Calculated properties

Task: estimate the result of a mean-field microkinetic model on r²SCAN+rVV10//rev-vdW-DF2 (worse than guessing on published processes) for thermal ALD of ScSi on Sc/Si-terminated ScSi(010) (axes c < a < b) from Sc(N(CH3)2)3, then SiH2I2 (doses: 10 Pa for 2 s then 100 Pa for 10 s, with 5 s purges) (remark: this model missed its lab check; the model has no silicide that is richer in Si; growth from the precursor alone may be false; the model has no sink for the precursor's carbon, so any that stays limits growth; some by-products' volatility is assumed; saturation is unsure, as dense layers rebuild the surface; no growth of ScSi, with solid SiC favoured; that may be false, as this functional puts deposition too far uphill).
Answer: net GPC (Sc, 100 °C) 0.00 atoms/nm², net GPC (Sc, 200 °C) 0.00 atoms/nm², net GPC (Sc, 300 °C) 0.00 atoms/nm² and net GPC (Sc, 400 °C) 0.014 atoms/nm²